First-principles data

Formula, Symmetry, Theory, Mean combined spin moment of each Ir atom and the polarization it induces [μB]
LiAg3Ir2O6, C2/m, r2SCAN meta-GGA, 1
orthorhombic iridium hexafluoride, -, r2SCAN+rVV10, 3